First-principles data

α-cristobalite SiO₂(101) surface with 4.9 single silanol groups/nm², reaction O-SiHCl2* + H → O-SiCl2* + H2 (hydrogen abstraction by a radical; following O-H* + SiHCl3 → O-SiHCl2* + HCl; the grafted Si is bonded to one O of the surface), 1.63 nm² supercell
functional: HSE06-D3(BJ)//r2SCAN+rVV10 with a ωB97M-V cluster correction
remark: not checked against measurements; no other adsorption site was searched
adsorption energy before reaction (negative if bound): 0.02 eV

clean stepped Si(001)-2×1 with rebonded SB steps, reaction Si3H8(g) → SiH(SiH3)2* + H* (dissociative adsorption) at the two atoms of the upper terrace's last dimer (bare Si and bare Si), 4.73 nm² surface cell
functional: rev-vdW-DF2//r2SCAN+rVV10
remark: not checked against measurements; the steps were kept buckled, though a level form with spins is lower in some methods
adsorption energy before reaction (negative if bound): -0.82 eV
reaction energy (from the separated reactants to the product): -2.28 eV